Simulation summary

Formula & Space group & Case & Theory & Remark & Result \\
\hline
cubic Y2O3 & Ia-3 & Ge on Y's site next to Ge on Y's site, in its lowest form at each charge & HSE06 & not checked against measurements & CTL (0/-2) referenced to the valence band edge, cell volume changed hydrostatically by -1.5% 4.266 eV; CTL (0/-2) referenced to the valence band edge, cell volume changed hydrostatically by +1.5% 4.058 eV; ε(0/-2) − E_VBM at -2% (001) biaxial strain, lowest-energy orientation 4.271 eV; defect level E(0/-2) − E_v in the most stable orientation, uniaxially stressed along [110] to -1% strain 4.170 eV; defect level E(0/-2) − E_v in the most stable orientation, uniaxially stressed along [110] to +1% strain 4.113 eV \\
α-Ge & - & Fe_{Ge} center, ground-state structure at each charge state q & HSE06 & the spin is unsure & CTL (-1/-2) referenced to the valence band edge, cell volume changed hydrostatically by -1.5% 0.502 eV; CTL (-1/-2) referenced to the valence band edge, cell volume changed hydrostatically by +1.5% 0.466 eV; ε(-1/-2) − E_VBM at -2% (001) biaxial strain, lowest-energy orientation 0.392 eV; ε(-1/-2) − E_VBM at +2% (001) biaxial strain, lowest-energy orientation 0.257 eV; defect level E(-1/-2) − E_v in the most stable orientation, uniaxially stressed along [110] to -1% strain 0.419 eV; defect level E(-1/-2) − E_v in the most stable orientation, uniaxially stressed along [110] to +1% strain 0.432 eV \\
4H-SiC & P63mc, #186 & V_{C}–Sc_{Si} pair, ground-state structure at each charge state q & HSE06 & not checked against measurements & CTL (+1/0) referenced to the valence band edge, cell volume changed hydrostatically by -1.5% 1.521 eV; CTL (+1/0) referenced to the valence band edge, cell volume changed hydrostatically by +1.5% 1.528 eV; (+1/0) charge transition level above the VBM at -2% biaxial strain in the (001) plane 1.262 eV; (+1/0) charge transition level above the VBM at +2% biaxial strain in the (001) plane 1.604 eV; defect level E(+1/0) − E_v in the most stable orientation, uniaxially stressed along [100] to -1% strain 1.388 eV; defect level E(+1/0) − E_v in the most stable orientation, uniaxially stressed along [100] to +1% strain 1.507 eV \\
diamond cubic Si & Fd-3m & Zn on Si's site next to interstitial Cr, in its lowest form at each charge & HSE06 & - & CTL (0/-1) referenced to the valence band edge, cell volume changed hydrostatically by -1.5% 0.886 eV; CTL (0/-1) referenced to the valence band edge, cell volume changed hydrostatically by +1.5% 0.886 eV; ε(0/-1) − E_VBM at -2% (001) biaxial strain, lowest-energy orientation 0.872 eV; ε(0/-1) − E_VBM at +2% (001) biaxial strain, lowest-energy orientation 0.788 eV; defect level E(0/-1) − E_v in the most stable orientation, uniaxially stressed along [110] to -1% strain 0.853 eV; defect level E(0/-1) − E_v in the most stable orientation, uniaxially stressed along [110] to +1% strain 0.866 eV \\